Simulation summary

Task: estimate the r²SCAN result for an Ar interstitial defect in trinickel silicide (Ni3Si) [Pm-3m] (preferred site: substitutional Ar_Si with a Si_Ni antisite and an off-lattice Ni, nearest neighbours of Ar: 11 Ni, 1 Si).
Answer: vibrational energy ħω of Ar in the fixed host (lowest of three modes) 22 meV, vibrational energy ħω of Ar in the fixed host (middle of three modes) 25 meV and vibrational energy ħω of Ar in the fixed host (highest of three modes) 33 meV